{"compound": "monoclinic HfO₂", "space_group": "P2₁/c", "system": "Si_Hf–Zr_Hf center, C1 geometry, q = 0", "method": "r²SCAN", "remark": "the structure may be metastable in r2SCAN", "mean distance from Si to 3 O neighbours (for the defect's Si) [Å]": 1.666, "net spin moment [μB]": 0}
{"compound": "MoSi2", "space_group": "I4/mmm", "system": "Pt migration by the interstitial mechanism", "method": "optB86b-vdW on r²SCAN geometries", "remark": "not checked against measurements", "migration barrier (within the (001) plane) [eV]": 3.12, "upper bound on the migration barrier (in all three dimensions) [eV]": 3.74}
{"compound": "the reaction MoOF4* + Al* → MoOF3* + AlF* on Mo(110)", "method": "rev-vdW-DF2", "remark": "this method puts whole depositions too far uphill", "reaction energy (each species adsorbed separately) [eV]": -1.26}
{"compound": "the reaction SiH2I2* → SiHI2* + H* on Si-terminated CoSi2(111) precovered with 4.0 (Cp) per nm²", "system": "1.49 nm² cell", "method": "optB88-vdW//rev-vdW-DF2", "remark": "the same calculation in rev-vdW-DF2 missed its lab check on clean surfaces' barriers; the clean surface's cell may differ in width; the clean surface's value is doubtful", "energy of the transition state less that on the clean surface, both relative to the gas [eV]": 0.56}
{"compound": "low-density a-InGaZnO₄ (ρ = 5.53 g/cm³)", "system": "O atom (neighbours Ga at 1.81 Å (which has 4 O), In at 2.11 Å (6 O), In at 2.34 Å (5 O); 3.36 Å from the defect) at an O vacancy (charge +2; the missing O was bonded to 1 Ga and 2 Zn; nearest metals Zn at 2.3 Å, Ga at 2.3 Å, Ga at 3.0 Å, Zn at 3.2 Å and Ga at 3.8 Å)", "method": "LAK ΔSCF on r²SCAN geometries", "remark": "not checked against measurements; a learned potential made the glass; includes a lasting rearrangement of the glass; without the cell's charged background, about 0.2 eV higher per unit of positive charge", "core-level O 1s binding-energy shift (relative to its element's mean in the defect-free film) [eV]": -0.13}
{"compound": "interstitial H near the interface of monoclinic HfO2(001) on amorphous SiO2", "system": "0.6 Å into the monoclinic HfO2 from interface 2, bonded to 1 O at charge +2, bonded to 1 Hf + 1 Si at charge -1", "method": "HSE", "remark": "one site in one model; its depth differs with its charge", "net spin moment (charge state -1) [μB]": 0.00, "length of the H atom's shortest bond, to Si (charge state -1) [Å]": 1.505, "intrinsic atomic orbital (IAO) charge of the H atom (charge state -1) [e]": -0.23}
{"compound": "SiClF₃* dissociation into SiF₃* and Cl* on the Si-terminated C49-TiSi₂(021) surface (a < c < b)", "method": "RPBE//rev-vdW-DF2", "remark": "the saddle is mainly another motion than the bond's breaking", "energy of the transition state relative to the gas-phase reactant [eV]": 0.87}
{"compound": "beta-Si₃N₄ (0001) with 6.0 OH and 6.0 NH groups per nm²", "system": "reaction OH* + AcOH → OAc* + H2O (AcOH = acetic acid), 1.50 nm² supercell", "method": "ωB97M-V//r²SCAN+rVV10", "remark": "not checked against measurements; the slab has a lower form", "reaction energy (from the separated reactants to the adsorbed products) [eV]": -0.32, "reaction energy (from the separated reactants to the separated products) [eV]": -0.15, "desorption energy of the gaseous product [eV]": 0.17}
{"compound": "N₂O adsorbed on the Ru(0001) surface precovered with 7.9 × 10^14 CO/cm²", "system": "surface cell area 1.02 nm²", "method": "r²SCAN+rVV10//rev-vdW-DF2", "remark": "the same calculation in rev-vdW-DF2 missed its lab check on clean surfaces", "adsorption energy (negative if bound) [eV]": -1.08}
{"compound": "α-quartz SiO₂", "system": "Hᵢ, net magnetization 1 μB (q = 0), 0 μB (q = -1)", "method": "HSE", "remark": "one charge is never the lowest (negative U); one vibration describes it poorly; from an extrapolated curve; such barriers missed their lab check, and real ones can be far lower", "classical capture barrier from the configuration-coordinate curves (hole capture at charge -1) [eV]": 1.42}
{"compound": "CH₂CHCH₂/IrSi(011), Si-terminated, axes b < a < c", "method": "optB88-vdW//rev-vdW-DF2", "remark": "the same calculation in rev-vdW-DF2 missed its lab check", "formation energy (against CH4(g) and H2(g)) [eV]": 1.93}
{"compound": "O2 Zr1", "space_group": "P4₂/nmc", "system": "tetragonal structure, in shear on (010) along [001], other stresses relaxed", "method": "r²SCAN", "lowest phonon frequency (over a small supercell's wavevectors without the translations, negative if imaginary, at 5.2% shear strain) [THz]": 2.65}
{"compound": "Ir(CH₂CHCH₂)(CO)₂* dissociation into Ir(CO)₂* and CH₂CHCH₂* on Ir(211)", "method": "r²SCAN+rVV10//rev-vdW-DF2", "remark": "this method puts whole depositions too far uphill", "reaction energy (each species adsorbed separately) [eV]": -0.78}
{"compound": "gas-phase ion-pair formation e⁻ + GeH2(NMe3) → GeH(NMe3)⁺ + H⁻ + e⁻", "method": "ωB97M-V//ωB97X-D3(BJ)", "remark": "not checked against measurements", "thermochemical threshold energy at 0 K [eV]": 8.17}
{"compound": "H interstitial in 5:1:6 (In:Ga:Zn) amorphous In-Ga-Zn oxide", "system": "162-atom model no. 2", "method": "HSE06 + transition-state theory with r²SCAN prefactors", "remark": "a learned potential made the glass; the activation energy is too high, to judge by measurements", "log10 of the defect's diffusivity in cm²/s (charge +1, at 100 °C)": -14.2, "log10 of the defect's diffusivity in cm²/s (charge +1, at 200 °C)": -11.7, "log10 of the defect's diffusivity in cm²/s (charge +1, at 300 °C)": -10.1, "log10 of the defect's diffusivity in cm²/s (charge +1, at 400 °C)": -9.0}
{"compound": "vacant O site near the boundary between non-crystalline Al₂O₃ and non-crystalline InGa₃Zn₂O₈", "system": "layer: amorphous Al₂O₃, distance from interface 2: 1.2 Å, bonded atoms: 3 Al", "method": "HSE", "remark": "one site in one model; shallow levels aren't counted; a nearby site is lower; a lower state of another sort isn't counted; a lower structure may be missing", "stable charge across the gap of amorphous InGa3Zn2O8 [e]": 2}
{"compound": "amorphous In-Ga-Zn-O (In:Ga:Zn = 1:3:6)", "system": "O atom (bonded to 3 Ga; 3.43 Å from the defect) at interstitial H (charge -1; as a hydroxyl; nearest metals Zn at 2.5 Å, Ga at 2.5 Å, In at 2.6 Å, Zn at 2.6 Å and Zn at 2.9 Å)", "method": "r²SCAN", "remark": "not checked against measurements; a learned potential made the glass; metals trap two of the electrons, and in HSE06 such forms are almost never as stable as charge +1; includes a lasting rearrangement of the glass; without the cell's charged background, about 0.2 eV higher per unit of positive charge; with the core hole its sign may differ", "initial-state O 1s binding-energy shift (relative to its element's mean in the defect-free film) [eV]": 0.24, "initial-state O 1s binding-energy shift (relative to the same atom without the defect) [eV]": -0.51}
{"compound": "zinc-blende Ge₀.₅Si₀.₅", "system": "C_Si, ordered model, charge q = 0, n_def = 1×10²⁰ cm⁻³", "method": "HSE06 (partly with r²SCAN force constants) + T-matrix and Boltzmann transport", "remark": "the same calculation in r2SCAN missed its lab check; the real, disordered material conducts heat much less well", "mean phonon-defect scattering rate from the force-constant change alone (0.5 THz) [ns⁻¹]": 0.0012, "mean phonon-defect scattering rate from the force-constant change alone (1 THz) [ns⁻¹]": 0.027, "mean phonon-defect scattering rate from the force-constant change alone (1.5 THz) [ns⁻¹]": 0.20, "mean phonon-defect scattering rate from the force-constant change alone (2 THz) [ns⁻¹]": 1.1, "mean phonon-defect scattering rate from the force-constant change alone (3 THz) [ns⁻¹]": 23, "mean phonon-defect scattering rate from the force-constant change alone (4 THz) [ns⁻¹]": 61}
{"compound": "TiO₂ (rutile) (101)[010] STGB", "method": "r²SCAN", "remark": "not checked against measurements; may depend on the cell's size; a lower structure may exist", "work of separation [J/m²]": 2.47}
{"compound": "Al6 Re1", "space_group": "Cmcm", "system": "randomly distributed Re_Al substitutional defects, concentration 7% on the aluminum sublattice, 6.1 per 100 sites overall", "method": "GGA-PBEsol", "remark": "the perfect host distorts too; many defects may have changed form on relaxing", "root-mean-square displacement of the atoms from their lattice sites [Å]": 0.22, "largest principal strain against the perfect crystal at equal volume (in any cell, uncertain by up to 2 points) [%]": 1.5}
{"compound": "t-phase Hf₀.₅Zr₀.₅O₂ (P42/nmc) doped with 12.5% Al (cation-site basis) and 6.25% F (anion-site basis)", "system": "σ = 0, single SQS configuration, Hf₁₄Zr₁₄Al₄O₆₀F₄", "method": "LDA", "remark": "not checked against measurements; the tetragonal cell is distorted, and is tetragonal only on average", "shortest edge of the pseudocubic cell [Å]": 4.986, "middle edge of the pseudocubic cell [Å]": 4.988, "longest edge of the pseudocubic cell [Å]": 5.148}
{"compound": "SiIOC(CH₃)(CHC(CH₃)(O)) adsorbed on Co/Si-terminated CoSi(100)", "method": "rev-vdW-DF2", "remark": "close to its periodic image, so may depend on the cell's size", "net Bader charge on the adsorbate [e]": -0.77, "work function change on adsorption (one adsorbate per 1.17 nm²) [eV]": -0.36, "highest harmonic wavenumber of the adsorbate [cm-1]": 3057}
{"compound": "4H-SiC", "space_group": "P63mc", "system": "B on Si's site next to a vacancy of C, in its lowest form at each charge", "method": "HSE", "remark": "not checked against measurements", "transition level above the valence band top at a hydrostatic volume change of -1.5% (0/-1) [eV]": 2.657, "transition level above the valence band top at a hydrostatic volume change of +1.5% (0/-1) [eV]": 2.662, "transition level above the valence band top at -2% biaxial strain in the (001) plane (0/-1) [eV]": 2.437, "transition level above the valence band top at +2% biaxial strain in the (001) plane (0/-1) [eV]": 2.629, "transition level above the valence band top at -1% strain under uniaxial stress along [100] in the most favourable orientation (0/-1) [eV]": 2.557, "transition level above the valence band top at +1% strain under uniaxial stress along [100] in the most favourable orientation (0/-1) [eV]": 2.611}
{"compound": "TaN(101̄1) surface reaction Ta(NH)F₃* → Ta(NH)F₂* + F* (ε phase, N-terminated slab)", "method": "RPBE//rev-vdW-DF2", "remark": "an earlier saddle may be higher", "activation barrier from the adsorbed reactant [eV]": 0.62}